Calculated properties

## gaseous Mo(CO)3(CNMe), name: tricarbonyl(methyl isocyanide)molybdenum
G0W0@ωB97X-D3(BJ)//ωB97X-D3(BJ) results
remark: not checked against measurements
negative of the energy of occupied level 7 relative to vacuum, counted from the highest, degenerate levels grouped: 14.3 eV
negative of the energy of occupied level 8 relative to vacuum, counted from the highest, degenerate levels grouped: 14.7 eV
negative of the energy of occupied level 9 relative to vacuum, counted from the highest, degenerate levels grouped: 14.9 eV
negative of the energy of occupied level 10 relative to vacuum, counted from the highest, degenerate levels grouped: 16.9 eV
negative of the energy of occupied level 11 relative to vacuum, counted from the highest, degenerate levels grouped: 17.4 eV
negative of the energy of occupied level 12 relative to vacuum, counted from the highest, degenerate levels grouped: 17.9 eV

## gaseous MoH(CO)4, name: tetracarbonylhydridomolybdenum
G0W0@ωB97X-D3(BJ)//ωB97X-D3(BJ) results
remark: not checked against measurements
negative of the energy of occupied level 7 relative to vacuum, counted from the highest, degenerate levels grouped: 14.4 eV
negative of the energy of occupied level 8 relative to vacuum, counted from the highest, degenerate levels grouped: 15.5 eV
negative of the energy of occupied level 9 relative to vacuum, counted from the highest, degenerate levels grouped: 15.7 eV
negative of the energy of occupied level 10 relative to vacuum, counted from the highest, degenerate levels grouped: 16.0 eV
negative of the energy of occupied level 11 relative to vacuum, counted from the highest, degenerate levels grouped: 18.7 eV
negative of the energy of occupied level 12 relative to vacuum, counted from the highest, degenerate levels grouped: 19.1 eV

## gaseous Mo(CF3)F5, name: pentafluoro(trifluoromethyl)molybdenum
G0W0@ωB97X-D3(BJ)//ωB97X-D3(BJ) results
remark: not checked against measurements
negative of the energy of occupied level 7 relative to vacuum, counted from the highest, degenerate levels grouped: 17.0 eV
negative of the energy of occupied level 8 relative to vacuum, counted from the highest, degenerate levels grouped: 17.6 eV
negative of the energy of occupied level 9 relative to vacuum, counted from the highest, degenerate levels grouped: 18.2 eV
negative of the energy of occupied level 10 relative to vacuum, counted from the highest, degenerate levels grouped: 18.9 eV
negative of the energy of occupied level 11 relative to vacuum, counted from the highest, degenerate levels grouped: 20.5 eV
negative of the energy of occupied level 12 relative to vacuum, counted from the highest, degenerate levels grouped: 21.0 eV

## gaseous RuMeF2, name: difluoro(methyl)ruthenium
G0W0@ωB97X-D3(BJ)//ωB97X-D3(BJ) results
remark: not checked against measurements
negative of the energy of occupied level 7 relative to vacuum, counted from the highest, degenerate levels grouped: 13.7 eV
negative of the energy of occupied level 8 relative to vacuum, counted from the highest, degenerate levels grouped: 14.2 eV
negative of the energy of occupied level 9 relative to vacuum, counted from the highest, degenerate levels grouped: 14.4 eV
negative of the energy of occupied level 10 relative to vacuum, counted from the highest, degenerate levels grouped: 14.6 eV
negative of the energy of occupied level 11 relative to vacuum, counted from the highest, degenerate levels grouped: 15.0 eV
negative of the energy of occupied level 12 relative to vacuum, counted from the highest, degenerate levels grouped: 15.3 eV

## gaseous 2-C4F6, name: hexafluoro-2-butyne
G0W0@ωB97X-D3(BJ)//ωB97X-D3(BJ) results
remark: not checked against measurements
negative of the energy of occupied level 7 relative to vacuum, counted from the highest, degenerate levels grouped: 21.1 eV
negative of the energy of occupied level 8 relative to vacuum, counted from the highest, degenerate levels grouped: 21.2 eV
negative of the energy of occupied level 9 relative to vacuum, counted from the highest, degenerate levels grouped: 22.1 eV
negative of the energy of occupied level 10 relative to vacuum, counted from the highest, degenerate levels grouped: 24.2 eV
negative of the energy of occupied level 11 relative to vacuum, counted from the highest, degenerate levels grouped: 25.5 eV
negative of the energy of occupied level 12 relative to vacuum, counted from the highest, degenerate levels grouped: 27.0 eV

## gaseous P(OH)3, name: trihydroxyphosphine
G0W0@ωB97X-D3(BJ)//ωB97X-D3(BJ) results
negative of the energy of occupied level 7 relative to vacuum, counted from the highest, degenerate levels grouped: 18.3 eV
negative of the energy of occupied level 8 relative to vacuum, counted from the highest, degenerate levels grouped: 18.8 eV

## gaseous NbF4(NHtBu), name: (tert-butylamido)tetrafluoroniobium
G0W0@ωB97X-D3(BJ)//ωB97X-D3(BJ) results
remark: not checked against measurements
negative of the energy of occupied level 7 relative to vacuum, counted from the highest, degenerate levels grouped: 14.2 eV
negative of the energy of occupied level 8 relative to vacuum, counted from the highest, degenerate levels grouped: 14.4 eV
negative of the energy of occupied level 9 relative to vacuum, counted from the highest, degenerate levels grouped: 14.7 eV
negative of the energy of occupied level 10 relative to vacuum, counted from the highest, degenerate levels grouped: 14.7 eV
negative of the energy of occupied level 11 relative to vacuum, counted from the highest, degenerate levels grouped: 15.0 eV
negative of the energy of occupied level 12 relative to vacuum, counted from the highest, degenerate levels grouped: 15.1 eV

## gaseous OsF2, name: osmium difluoride
G0W0@ωB97X-D3(BJ)//ωB97X-D3(BJ) results
remark: not checked against measurements
negative of the energy of occupied level 7 relative to vacuum, counted from the highest, degenerate levels grouped: 14.8 eV
negative of the energy of occupied level 8 relative to vacuum, counted from the highest, degenerate levels grouped: 14.9 eV
negative of the energy of occupied level 9 relative to vacuum, counted from the highest, degenerate levels grouped: 16.0 eV
negative of the energy of occupied level 10 relative to vacuum, counted from the highest, degenerate levels grouped: 16.8 eV
negative of the energy of occupied level 11 relative to vacuum, counted from the highest, degenerate levels grouped: 17.3 eV
negative of the energy of occupied level 12 relative to vacuum, counted from the highest, degenerate levels grouped: 35.7 eV

## gaseous RuMeCl, name: chloro(methyl)ruthenium
G0W0@ωB97X-D3(BJ)//ωB97X-D3(BJ) results
remark: not checked against measurements; a ground state's spin is unsure
negative of the energy of occupied level 7 relative to vacuum, counted from the highest, degenerate levels grouped: 11.4 eV
negative of the energy of occupied level 8 relative to vacuum, counted from the highest, degenerate levels grouped: 12.2 eV
negative of the energy of occupied level 9 relative to vacuum, counted from the highest, degenerate levels grouped: 12.7 eV
negative of the energy of occupied level 10 relative to vacuum, counted from the highest, degenerate levels grouped: 12.8 eV
negative of the energy of occupied level 11 relative to vacuum, counted from the highest, degenerate levels grouped: 13.9 eV
negative of the energy of occupied level 12 relative to vacuum, counted from the highest, degenerate levels grouped: 14.1 eV

## gaseous Hf(NH2)3, name: triamidohafnium
G0W0@ωB97X-D3(BJ)//ωB97X-D3(BJ) results
remark: not checked against measurements
negative of the energy of occupied level 7 relative to vacuum, counted from the highest, degenerate levels grouped: 25.5 eV
negative of the energy of occupied level 8 relative to vacuum, counted from the highest, degenerate levels grouped: 39.4 eV

## gaseous WPhF5, name: pentafluoro(phenyl)tungsten
G0W0@ωB97X-D3(BJ)//ωB97X-D3(BJ) results
remark: not checked against measurements
negative of the energy of occupied level 7 relative to vacuum, counted from the highest, degenerate levels grouped: 14.6 eV
negative of the energy of occupied level 8 relative to vacuum, counted from the highest, degenerate levels grouped: 14.7 eV
negative of the energy of occupied level 9 relative to vacuum, counted from the highest, degenerate levels grouped: 15.1 eV
negative of the energy of occupied level 10 relative to vacuum, counted from the highest, degenerate levels grouped: 15.5 eV
negative of the energy of occupied level 11 relative to vacuum, counted from the highest, degenerate levels grouped: 15.6 eV
negative of the energy of occupied level 12 relative to vacuum, counted from the highest, degenerate levels grouped: 15.8 eV

## gaseous Ge(NHMe)4, name: tetrakis(methylamino)germane
G0W0@ωB97X-D3(BJ)//ωB97X-D3(BJ) results
negative of the energy of occupied level 7 relative to vacuum, counted from the highest, degenerate levels grouped: 13.8 eV
negative of the energy of occupied level 8 relative to vacuum, counted from the highest, degenerate levels grouped: 14.1 eV
negative of the energy of occupied level 9 relative to vacuum, counted from the highest, degenerate levels grouped: 14.6 eV
negative of the energy of occupied level 10 relative to vacuum, counted from the highest, degenerate levels grouped: 15.0 eV
negative of the energy of occupied level 11 relative to vacuum, counted from the highest, degenerate levels grouped: 15.4 eV
negative of the energy of occupied level 12 relative to vacuum, counted from the highest, degenerate levels grouped: 16.2 eV

## gaseous WO2I2, name: diiododioxotungsten
G0W0@ωB97X-D3(BJ)//ωB97X-D3(BJ) results
remark: not checked against measurements
negative of the energy of occupied level 7 relative to vacuum, counted from the highest, degenerate levels grouped: 12.9 eV
negative of the energy of occupied level 8 relative to vacuum, counted from the highest, degenerate levels grouped: 13.4 eV
negative of the energy of occupied level 9 relative to vacuum, counted from the highest, degenerate levels grouped: 13.6 eV
negative of the energy of occupied level 10 relative to vacuum, counted from the highest, degenerate levels grouped: 14.1 eV
negative of the energy of occupied level 11 relative to vacuum, counted from the highest, degenerate levels grouped: 14.4 eV
negative of the energy of occupied level 12 relative to vacuum, counted from the highest, degenerate levels grouped: 14.8 eV

## gaseous OCH3, name: methoxy radical
G0W0@ωB97X-D3(BJ)//ωB97X-D3(BJ) results
remark: not checked against measurements
negative of the energy of occupied level 7 relative to vacuum, counted from the highest, degenerate levels grouped: 16.4 eV
negative of the energy of occupied level 8 relative to vacuum, counted from the highest, degenerate levels grouped: 17.1 eV
negative of the energy of occupied level 9 relative to vacuum, counted from the highest, degenerate levels grouped: 22.1 eV
negative of the energy of occupied level 10 relative to vacuum, counted from the highest, degenerate levels grouped: 22.7 eV
negative of the energy of occupied level 11 relative to vacuum, counted from the highest, degenerate levels grouped: 30.8 eV
negative of the energy of occupied level 12 relative to vacuum, counted from the highest, degenerate levels grouped: 32.4 eV

## gaseous AsMe2(iPr), name: isopropyldimethylarsine
G0W0@ωB97X-D3(BJ)//ωB97X-D3(BJ) results
negative of the energy of occupied level 7 relative to vacuum, counted from the highest, degenerate levels grouped: 14.5 eV
negative of the energy of occupied level 8 relative to vacuum, counted from the highest, degenerate levels grouped: 15.1 eV
negative of the energy of occupied level 9 relative to vacuum, counted from the highest, degenerate levels grouped: 15.5 eV
negative of the energy of occupied level 10 relative to vacuum, counted from the highest, degenerate levels grouped: 17.4 eV
negative of the energy of occupied level 11 relative to vacuum, counted from the highest, degenerate levels grouped: 19.5 eV

## gaseous WOI, name: iodooxotungsten
G0W0@ωB97X-D3(BJ)//ωB97X-D3(BJ) results
remark: not checked against measurements
negative of the energy of occupied level 7 relative to vacuum, counted from the highest, degenerate levels grouped: 11.3 eV
negative of the energy of occupied level 8 relative to vacuum, counted from the highest, degenerate levels grouped: 11.7 eV
negative of the energy of occupied level 9 relative to vacuum, counted from the highest, degenerate levels grouped: 13.3 eV
negative of the energy of occupied level 10 relative to vacuum, counted from the highest, degenerate levels grouped: 13.6 eV
negative of the energy of occupied level 11 relative to vacuum, counted from the highest, degenerate levels grouped: 13.9 eV
negative of the energy of occupied level 12 relative to vacuum, counted from the highest, degenerate levels grouped: 21.1 eV

## gaseous As(vinyl)2, name: divinylarsenic
G0W0@ωB97X-D3(BJ)//ωB97X-D3(BJ) results
remark: not checked against measurements
negative of the energy of occupied level 7 relative to vacuum, counted from the highest, degenerate levels grouped: 11.4 eV
negative of the energy of occupied level 8 relative to vacuum, counted from the highest, degenerate levels grouped: 11.5 eV
negative of the energy of occupied level 9 relative to vacuum, counted from the highest, degenerate levels grouped: 13.9 eV
negative of the energy of occupied level 10 relative to vacuum, counted from the highest, degenerate levels grouped: 14.2 eV
negative of the energy of occupied level 11 relative to vacuum, counted from the highest, degenerate levels grouped: 15.5 eV
negative of the energy of occupied level 12 relative to vacuum, counted from the highest, degenerate levels grouped: 16.0 eV

## gaseous TeO2Br, name: bromodioxotellurium
G0W0@ωB97X-D3(BJ)//ωB97X-D3(BJ) results
remark: not checked against measurements
negative of the energy of occupied level 7 relative to vacuum, counted from the highest, degenerate levels grouped: 12.0 eV
negative of the energy of occupied level 8 relative to vacuum, counted from the highest, degenerate levels grouped: 12.4 eV
negative of the energy of occupied level 9 relative to vacuum, counted from the highest, degenerate levels grouped: 13.7 eV
negative of the energy of occupied level 10 relative to vacuum, counted from the highest, degenerate levels grouped: 13.8 eV
negative of the energy of occupied level 11 relative to vacuum, counted from the highest, degenerate levels grouped: 14.2 eV
negative of the energy of occupied level 12 relative to vacuum, counted from the highest, degenerate levels grouped: 14.5 eV

## gaseous LaCl3(NCMe), name: (acetonitrile)trichlorolanthanum
G0W0@ωB97X-D3(BJ)//ωB97X-D3(BJ) results
remark: not checked against measurements
negative of the energy of occupied level 7 relative to vacuum, counted from the highest, degenerate levels grouped: 19.3 eV
negative of the energy of occupied level 8 relative to vacuum, counted from the highest, degenerate levels grouped: 22.5 eV
negative of the energy of occupied level 9 relative to vacuum, counted from the highest, degenerate levels grouped: 23.1 eV
negative of the energy of occupied level 10 relative to vacuum, counted from the highest, degenerate levels grouped: 26.6 eV
negative of the energy of occupied level 11 relative to vacuum, counted from the highest, degenerate levels grouped: 26.6 eV
negative of the energy of occupied level 12 relative to vacuum, counted from the highest, degenerate levels grouped: 26.6 eV

## gaseous Rh(C4H6), name: (butadiene)rhodium
G0W0@ωB97X-D3(BJ)//ωB97X-D3(BJ) results
remark: not checked against measurements
negative of the energy of occupied level 7 relative to vacuum, counted from the highest, degenerate levels grouped: 8.6 eV
negative of the energy of occupied level 8 relative to vacuum, counted from the highest, degenerate levels grouped: 9.8 eV
negative of the energy of occupied level 9 relative to vacuum, counted from the highest, degenerate levels grouped: 10.4 eV
negative of the energy of occupied level 10 relative to vacuum, counted from the highest, degenerate levels grouped: 11.8 eV
negative of the energy of occupied level 11 relative to vacuum, counted from the highest, degenerate levels grouped: 13.0 eV
negative of the energy of occupied level 12 relative to vacuum, counted from the highest, degenerate levels grouped: 14.2 eV

## gaseous AsCl2(NEt2), name: dichloro(diethylamino)arsine
G0W0@ωB97X-D3(BJ)//ωB97X-D3(BJ) results
negative of the energy of occupied level 7 relative to vacuum, counted from the highest, degenerate levels grouped: 12.9 eV
negative of the energy of occupied level 8 relative to vacuum, counted from the highest, degenerate levels grouped: 13.4 eV
negative of the energy of occupied level 9 relative to vacuum, counted from the highest, degenerate levels grouped: 13.8 eV
negative of the energy of occupied level 10 relative to vacuum, counted from the highest, degenerate levels grouped: 14.0 eV
negative of the energy of occupied level 11 relative to vacuum, counted from the highest, degenerate levels grouped: 14.9 eV
negative of the energy of occupied level 12 relative to vacuum, counted from the highest, degenerate levels grouped: 14.9 eV

## gaseous Mn(CF3)(CO)5, name: pentacarbonyl(trifluoromethyl)manganese
G0W0@ωB97X-D3(BJ)//ωB97X-D3(BJ) results
remark: not checked against measurements
negative of the energy of occupied level 7 relative to vacuum, counted from the highest, degenerate levels grouped: 15.4 eV
negative of the energy of occupied level 8 relative to vacuum, counted from the highest, degenerate levels grouped: 15.6 eV
negative of the energy of occupied level 9 relative to vacuum, counted from the highest, degenerate levels grouped: 15.6 eV
negative of the energy of occupied level 10 relative to vacuum, counted from the highest, degenerate levels grouped: 16.5 eV
negative of the energy of occupied level 11 relative to vacuum, counted from the highest, degenerate levels grouped: 17.0 eV
negative of the energy of occupied level 12 relative to vacuum, counted from the highest, degenerate levels grouped: 17.5 eV

## gaseous Se(tBu)2, name: bis(tert-butyl)selenium
G0W0@ωB97X-D3(BJ)//ωB97X-D3(BJ) results
negative of the energy of occupied level 7 relative to vacuum, counted from the highest, degenerate levels grouped: 13.6 eV
negative of the energy of occupied level 8 relative to vacuum, counted from the highest, degenerate levels grouped: 13.9 eV
negative of the energy of occupied level 9 relative to vacuum, counted from the highest, degenerate levels grouped: 14.8 eV
negative of the energy of occupied level 10 relative to vacuum, counted from the highest, degenerate levels grouped: 15.2 eV
negative of the energy of occupied level 11 relative to vacuum, counted from the highest, degenerate levels grouped: 15.6 eV
negative of the energy of occupied level 12 relative to vacuum, counted from the highest, degenerate levels grouped: 17.5 eV

## gaseous WOS2, name: oxodisulfidotungsten
G0W0@ωB97X-D3(BJ)//ωB97X-D3(BJ) results
remark: not checked against measurements
negative of the energy of occupied level 7 relative to vacuum, counted from the highest, degenerate levels grouped: 13.5 eV
negative of the energy of occupied level 8 relative to vacuum, counted from the highest, degenerate levels grouped: 13.8 eV
negative of the energy of occupied level 9 relative to vacuum, counted from the highest, degenerate levels grouped: 20.9 eV
negative of the energy of occupied level 10 relative to vacuum, counted from the highest, degenerate levels grouped: 28.5 eV

## gaseous Co(C2Me2)(CO)2(NO), name: (2-butyne)dicarbonyl(nitrosyl)cobalt
G0W0@ωB97X-D3(BJ)//ωB97X-D3(BJ) results
remark: not checked against measurements; spin-contaminated
negative of the energy of occupied level 7 relative to vacuum, counted from the highest, degenerate levels grouped: 9.5 eV
negative of the energy of occupied level 8 relative to vacuum, counted from the highest, degenerate levels grouped: 9.5 eV
negative of the energy of occupied level 9 relative to vacuum, counted from the highest, degenerate levels grouped: 10.4 eV
negative of the energy of occupied level 10 relative to vacuum, counted from the highest, degenerate levels grouped: 10.6 eV
negative of the energy of occupied level 11 relative to vacuum, counted from the highest, degenerate levels grouped: 10.9 eV
negative of the energy of occupied level 12 relative to vacuum, counted from the highest, degenerate levels grouped: 11.2 eV

## gaseous OsOCl4, name: tetrachlorooxoosmium
G0W0@ωB97X-D3(BJ)//ωB97X-D3(BJ) results
remark: not checked against measurements
negative of the energy of occupied level 7 relative to vacuum, counted from the highest, degenerate levels grouped: 15.1 eV
negative of the energy of occupied level 8 relative to vacuum, counted from the highest, degenerate levels grouped: 15.3 eV
negative of the energy of occupied level 9 relative to vacuum, counted from the highest, degenerate levels grouped: 15.4 eV
negative of the energy of occupied level 10 relative to vacuum, counted from the highest, degenerate levels grouped: 16.8 eV
negative of the energy of occupied level 11 relative to vacuum, counted from the highest, degenerate levels grouped: 17.2 eV
negative of the energy of occupied level 12 relative to vacuum, counted from the highest, degenerate levels grouped: 25.3 eV

## gaseous Hf(NHMe)4, name: tetrakis(methylamido)hafnium
G0W0@ωB97X-D3(BJ)//ωB97X-D3(BJ) results
remark: not checked against measurements
negative of the energy of occupied level 7 relative to vacuum, counted from the highest, degenerate levels grouped: 14.0 eV
negative of the energy of occupied level 8 relative to vacuum, counted from the highest, degenerate levels grouped: 14.4 eV
negative of the energy of occupied level 9 relative to vacuum, counted from the highest, degenerate levels grouped: 14.6 eV
negative of the energy of occupied level 10 relative to vacuum, counted from the highest, degenerate levels grouped: 15.6 eV
negative of the energy of occupied level 11 relative to vacuum, counted from the highest, degenerate levels grouped: 15.9 eV
negative of the energy of occupied level 12 relative to vacuum, counted from the highest, degenerate levels grouped: 21.0 eV

## gaseous IrH, name: iridium monohydride
G0W0@ωB97X-D3(BJ)//ωB97X-D3(BJ) results
remark: not checked against measurements
negative of the energy of occupied level 7 relative to vacuum, counted from the highest, degenerate levels grouped: 12.5 eV

## gaseous PtMe2(PMe3), name: dimethyl(trimethylphosphine)platinum
G0W0@ωB97X-D3(BJ)//ωB97X-D3(BJ) results
remark: not checked against measurements
negative of the energy of occupied level 7 relative to vacuum, counted from the highest, degenerate levels grouped: 12.3 eV
negative of the energy of occupied level 8 relative to vacuum, counted from the highest, degenerate levels grouped: 12.6 eV
negative of the energy of occupied level 9 relative to vacuum, counted from the highest, degenerate levels grouped: 13.7 eV
negative of the energy of occupied level 10 relative to vacuum, counted from the highest, degenerate levels grouped: 14.1 eV
negative of the energy of occupied level 11 relative to vacuum, counted from the highest, degenerate levels grouped: 14.6 eV
negative of the energy of occupied level 12 relative to vacuum, counted from the highest, degenerate levels grouped: 15.3 eV

## gaseous Pd(OH)(hfac), name: (hexafluoroacetylacetonato)(hydroxo)palladium
G0W0@ωB97X-D3(BJ)//ωB97X-D3(BJ) results
remark: not checked against measurements
negative of the energy of occupied level 7 relative to vacuum, counted from the highest, degenerate levels grouped: 12.7 eV
negative of the energy of occupied level 8 relative to vacuum, counted from the highest, degenerate levels grouped: 13.0 eV
negative of the energy of occupied level 9 relative to vacuum, counted from the highest, degenerate levels grouped: 15.2 eV
negative of the energy of occupied level 10 relative to vacuum, counted from the highest, degenerate levels grouped: 15.7 eV
negative of the energy of occupied level 11 relative to vacuum, counted from the highest, degenerate levels grouped: 16.3 eV
negative of the energy of occupied level 12 relative to vacuum, counted from the highest, degenerate levels grouped: 16.3 eV

## gaseous Mo(C2H4)(CO)2, name: dicarbonyl(ethylene)molybdenum
G0W0@ωB97X-D3(BJ)//ωB97X-D3(BJ) results
remark: not checked against measurements
negative of the energy of occupied level 7 relative to vacuum, counted from the highest, degenerate levels grouped: 14.1 eV
negative of the energy of occupied level 8 relative to vacuum, counted from the highest, degenerate levels grouped: 14.3 eV
negative of the energy of occupied level 9 relative to vacuum, counted from the highest, degenerate levels grouped: 14.6 eV
negative of the energy of occupied level 10 relative to vacuum, counted from the highest, degenerate levels grouped: 14.9 eV
negative of the energy of occupied level 11 relative to vacuum, counted from the highest, degenerate levels grouped: 15.9 eV
negative of the energy of occupied level 12 relative to vacuum, counted from the highest, degenerate levels grouped: 17.6 eV

## gaseous Ni(EtCp)2, name: bis(ethylcyclopentadienyl)nickel
G0W0@ωB97X-D3(BJ)//ωB97X-D3(BJ) results
remark: not checked against measurements
negative of the energy of occupied level 7 relative to vacuum, counted from the highest, degenerate levels grouped: 9.8 eV
negative of the energy of occupied level 8 relative to vacuum, counted from the highest, degenerate levels grouped: 10.3 eV
negative of the energy of occupied level 9 relative to vacuum, counted from the highest, degenerate levels grouped: 11.8 eV
negative of the energy of occupied level 10 relative to vacuum, counted from the highest, degenerate levels grouped: 11.9 eV
negative of the energy of occupied level 11 relative to vacuum, counted from the highest, degenerate levels grouped: 12.0 eV
negative of the energy of occupied level 12 relative to vacuum, counted from the highest, degenerate levels grouped: 12.1 eV